## alpha-quartz SiO2 (P3221), -1.2% biaxial strain in the (0001) plane
r2SCAN results
remark: doubtful
hole effective mass (harmonic mean over directions): 3.309 m_0

## YTaO4 (P-4m2), at 4.5 GPa
PBE results
hole effective mass (harmonic mean over directions): 1.290 m_0

## Al2AsSb (P-4m2), biaxially strained by +1% in the (001) plane
PBEsol results
hole effective mass (harmonic mean over directions): 0.178 m_0
strain-induced change in total energy: 1.375 meV per atom
half-trace of the in-plane stress tensor (compression negative): 0.894 GPa

## Y8O8STe3 (P4/mmm)
PBEsol results
hole effective mass (harmonic mean over directions): 0.465 m_0

## Tl3TaSe4 (I-43m), on the lattice of Tl3VSe4
PBE results
hole effective mass (harmonic mean over directions): 0.740 m_0

## TiSn2S4Se2, free-standing 2D crystal
r2SCAN results
hole effective mass (harmonic mean over directions): 0.330 m_0

## SnSiO4 (Pc), +2% biaxial strain in the (001) plane, other dimensions held
r2SCAN results
remark: doubtful
hole effective mass (harmonic mean over directions): 4.073 m_0

## GaAlAsP (Pm), -1.5% uniaxial strain along [010]
GLLB-SC results
hole effective mass (harmonic mean over directions): 0.259 m_0

## Na2LaYO4 (C2/m), [100] axis strained by -3%, remaining dimensions unchanged
PBE results
hole effective mass (harmonic mean over directions): 1.496 m_0
strain-induced change in total energy: 4.516 meV per atom
uniaxial stress (tension positive): -3.069 GPa

## 3C-SiC
r2SCAN results
hole effective mass (harmonic mean over directions): 0.477 m_0
lab value: hole mass = 0.45 m_e (3C)

## Zn3In2Si3N8 (Pm), [100] axis strained by -1.5%, remaining dimensions unchanged
PBEsol results
hole effective mass (harmonic mean over directions): 0.773 m_0
strain-induced change in total energy: 2.277 meV per atom
uniaxial stress (tension positive): -4.048 GPa

## Pb2MgS2Se (P3m1)
PBE results
hole effective mass (harmonic mean over directions): 0.226 m_0